| Formula | Symmetry | System | Method | Remark | Result |
|---|---|---|---|---|---|
| short-circuited Rh(001)/wurtzite AlN(0001)/Rh(001) capacitor | - | 8 cation planes in the film, lattice mismatch taken up by straining the fcc rhodium, sharp-interface monodomain model | PBEsol on r2SCAN+rVV10 geometries | not checked against measurements | out-of-plane internal field E_int in the film (positive if parallel to the polarization) -0.4 MV/cm |
| a-In-Ga-O (cation ratio In:Ga = 1:5) | - | O atom (neighbours Ga at 1.88 Å (which has 4 O), Ga at 1.95 Å (4 O), In at 2.29 Å (7 O), In at 2.58 Å (5 O); 3.02 Å from the defect) at an O vacancy holding one H (charge 0; as H on metal; the missing O was bonded to 1 In and 2 Ga; nearest metals Ga at 1.9 Å, In at 2.1 Å, Ga at 2.1 Å, Ga at 3.1 Å and Ga at 3.6 Å) | HSE06 on r2SCAN geometries | not checked against measurements; a learned potential made the glass; this form is never the stable one in HSE06 | oxygen-17 isotropic hyperfine coupling (HFC) -113 MHz; ¹⁷O hyperfine principal value (smallest in magnitude) -96.0 MHz; principal value of A(¹⁷O) with the second-largest magnitude -96.0 MHz; largest-magnitude ¹⁷O A-tensor principal component -148 MHz |
| thermal ALD of Mo on Mo(110) using MoO2Cl2 and H2 | - | doses: 10 Pa for 2 s then 100 Pa for 10 s, with 5 s purges | a mean-field microkinetic model on r2SCAN+rVV10//rev-vdW-DF2 (worse than guessing on published processes) | this model missed its lab check; saturation is unsure, as dense layers rebuild the surface; no growth of Mo, with solid MoO2 favoured; that may be false, as this functional puts deposition too far uphill | net number of Mo atoms deposited per unit area per cycle at 300 °C 0.00 atoms/nm²; net number of Mo atoms deposited per unit area per cycle at 400 °C 0.00 atoms/nm² |
| cobalt cluster containing 6 atoms, supported on tantalum(110) | - | lowest total energy among the structures sampled, no cluster-surface reaction | r2SCAN+rVV10 | this method missed its lab check; its magnetic state differs between methods; the reference is hcp Co, though this method puts fcc lower | energy per atom relative to the bulk metal 0.16 eV |
| 4H-SiC | - | interstitial Cu atom (Cu_{i}), 4H structure, net charge +1 | r²SCAN | such values missed their lab check | initial-state chemical shift of the C 1s binding energy with respect to the defect-free host, averaged over 4 atoms located 2.0 Å from the center of the defect 1.06 eV; initial-state chemical shift of the C 1s binding energy with respect to the defect-free host, averaged over 5 atoms located 3.6 Å from the center of the defect 0.41 eV |
| SiHCH3 on a ScSi(010) surface terminated by both Sc and Si atoms (indexed with c < a < b) | - | - | optB88-vdW//rev-vdW-DF2 | the same calculation in rev-vdW-DF2 missed its lab check | ΔE_form with CH4, SiH4 and H2 gases as the energy reference -0.36 eV |
| Mo(NH)F5_ads → MoF5_ads + NH_ads on Mo2N(001) (β phase, Mo/N surface termination) | - | - | r2SCAN+rVV10//rev-vdW-DF2 | this method puts whole depositions too far uphill; may include the slab's own magnetism | ΔrE for separately adsorbed species -2.11 eV |
| IrSi | Pnma | randomly placed Ir vacancies, 12.0 defects per 100 lattice sites, i.e. 24% of the Ir sublattice | GGA-PBEsol | a cell changed shape, which a film might not allow | typical Ir–Ir NN distance 2.86 Å; typical separation of Ir from its nearest Si neighbour 2.37 Å; typical Si–Si NN distance 2.66 Å |